DFT results

formula, space group, method, formation energy per atom [eV/atom]
Ca₂Ta₅C₆, R3̄m, r²SCAN, -0.5